Computed values

[rev-vdW-DF2] Zr substituting for one Ti atom at a depth of 1.3 Å in Al-terminated γ-TiAl(110), planes indexed using the cell with four atoms: Δz of Zr from the topmost clean-surface atoms (positive outward) = -1.19 Å, Zr offset from the lattice site = 0.12 Å, shortest d(Zr–Ti) = 2.85 Å, shortest d(Zr–Al) = 2.86 Å, Bader charge of the zirconium atom = 0.54 e, Δr_max (host atoms) = 0.13 Å
[rev-vdW-DF2] Zr in place of one Ni atom 4.0 Å below the ferromagnetic Ni(111) surface: Δz of Zr from the topmost clean-surface atoms (positive outward) = -3.93 Å, Zr offset from the lattice site = 0.08 Å, shortest d(Zr–Ni) = 2.51 Å, Bader charge of the zirconium atom = 1.38 e, change in slab magnetic moment Δμ = -3.9 Bohr magnetons, Δr_max (host atoms) = 0.18 Å